Computed values

- hexagonal Mg3CdB8 in P6/mmm: HSE06 (remark: doubtful: it includes the strain energy of another functional's geometry) mixing enthalpy with respect to P6/mmm MgB2 and P6/mmm CdB2 7.014 meV atom⁻¹